First-principles data

We ran PET-MAD-S 1.6+D3(BJ) (machine-learned potential) on ZrSSe [C2/m, no. 12] (cell parameters taken from SnSSe) and found that its wavenumber of the lowest-lying optical phonon at the Brillouin zone centre (negative if imaginary) is 58.75 cm^-1. When Pt2NiIn [C2/m] is calculated with PET-OMat-S (machine-learned potential), the wavenumber of the lowest-lying optical phonon at the Brillouin zone centre (negative if imaginary) is 95.29 cm^-1. When skutterudite CeRu4P12 (at 8 GPa) is calculated with MACE-MPA-0 (machine-learned potential), the wavenumber of the lowest-lying optical phonon at the Brillouin zone centre (negative if imaginary) is 96.07 cm^-1. When Y2CuS4 [I4/mmm] is calculated with SevenNet-0 (machine-learned potential), the wavenumber of the lowest-lying optical phonon at the Brillouin zone centre (negative if imaginary) is -103.3 cm^-1. We ran SevenNet-0 (machine-learned potential) on B2NP [R3m, no. 160] (under biaxial strain of +2% in the (0001) plane) and found that its wavenumber of the lowest-lying optical phonon at the Brillouin zone centre (negative if imaginary) is 266.2 cm^-1. When NbOTe [Pmn21, no. 31] is calculated with PET-OMat-S (machine-learned potential), the wavenumber of the lowest-lying optical phonon at the Brillouin zone centre (negative if imaginary) is 68.93 cm^-1. When ordered InBr0.5I0.5 [Cm, no. 8] is calculated with PET-OMAD-S (machine-learned potential), the wavenumber of the lowest-lying optical phonon at the Brillouin zone centre (negative if imaginary) is 21.49 cm^-1. When ordered Hf0.5Zr0.5O2 [P-4m2, no. 115] is calculated with PBEsol, the wavenumber of the lowest-lying optical phonon at the Brillouin zone centre (negative if imaginary) is 92.30 cm^-1. We ran PET-MAD-S 1.6+D3(BJ) (machine-learned potential) on ordered In0.6Ga0.4Sb [Cm, no. 8] and found that its wavenumber of the lowest-lying optical phonon at the Brillouin zone centre (negative if imaginary) is 41.72 cm^-1. We ran PBE on ferroelectric lithium tantalate [R3c, no. 161] and found that its wavenumber of the lowest-lying optical phonon at the Brillouin zone centre (negative if imaginary) is 138.5 cm^-1. We ran LDA on Ba2TiPbO6 [Fm-3m, no. 225] and found that its wavenumber of the lowest-lying optical phonon at the Brillouin zone centre (negative if imaginary) is -42.64 cm^-1. When LaAl2Ge2 [P-3m1, no. 164] is calculated with PBEsol, the wavenumber of the lowest-lying optical phonon at the Brillouin zone centre (negative if imaginary) is 100.1 cm^-1. We ran CHGNet 0.3.0 (machine-learned potential) on CoCd5O6 [P3m1, no. 156] and found that its wavenumber of the lowest-lying optical phonon at the Brillouin zone centre (negative if imaginary) is 30.19 cm^-1. When magnesium zirconate (MgZrO3) [P4mm, no. 99] is calculated with LDA, the wavenumber of the lowest-lying optical phonon at the Brillouin zone centre (negative if imaginary) is 43.67 cm^-1, the mean electronic dielectric constant ε_∞ is 4.021, the orientationally averaged refractive index in the long-wavelength limit is 2.005 and the linear birefringence (e-ray index minus o-ray index) is -0.005. We ran SevenNet-l3i5 (machine-learned potential) on InNiSb2 [P-4m2, no. 115] and found that its wavenumber of the lowest-lying optical phonon at the Brillouin zone centre (negative if imaginary) is 30.13 cm^-1. When NaLiB2H8 [Amm2, no. 38] is calculated with PET-MAD-S 1.6 (machine-learned potential), the wavenumber of the lowest-lying optical phonon at the Brillouin zone centre (negative if imaginary) is -138.2 cm^-1. We ran PET-OMat-S (machine-learned potential) on NaVO2S [P4/mmm, no. 123] and found that its wavenumber of the lowest-lying optical phonon at the Brillouin zone centre (negative if imaginary) is -396.0 cm^-1. Measurements on CaZnC2O6 (R-3) find a refractive index of 1.75 (minrecordite, at 589 nm, in the basal plane). When minrecordite (CaZnC2O6) is calculated with PBEsol, the wavenumber of the lowest-lying optical phonon at the Brillouin zone centre (negative if imaginary) is 128.7 cm^-1, the mean electronic dielectric constant ε_∞ is 3.111, the orientationally averaged refractive index in the long-wavelength limit is 1.764 and the linear birefringence (e-ray index minus o-ray index) is -0.226. When zinc-blende gallium bismuthide (under biaxial strain of -3% in the (110) plane) is calculated with RPBE, the wavenumber of the lowest-lying optical phonon at the Brillouin zone centre (negative if imaginary) is 172.8 cm^-1. When Ta2Co12P7 [P-6] is calculated with SevenNet-0 (machine-learned potential), the wavenumber of the lowest-lying optical phonon at the Brillouin zone centre (negative if imaginary) is -51.71 cm^-1. We ran PBEsol+D3(BJ) on 2H-tin disulfide [P-3m1, no. 164] ((0001) biaxial strain, ε_∥ = +3%, ε_⊥ = 0) and found that its wavenumber of the lowest-lying optical phonon at the Brillouin zone centre (negative if imaginary) is 195.2 cm^-1. When Pb3CGe2 [Cm] is calculated with PET-MAD-S 1.6 (machine-learned potential), the wavenumber of the lowest-lying optical phonon at the Brillouin zone centre (negative if imaginary) is 30.71 cm^-1. When ordered Sn0.125Si0.875 [P-43m, no. 215] (under biaxial strain of -1% in the (001) plane) is calculated with GFN1-xTB (tight binding), the wavenumber of the lowest-lying optical phonon at the Brillouin zone centre (negative if imaginary) is 64.87 cm^-1. When Pb2AsPS6 [C2/m, no. 12] is calculated with PET-MAD-S 1.6 (machine-learned potential), the wavenumber of the lowest-lying optical phonon at the Brillouin zone centre (negative if imaginary) is -220.4 cm^-1.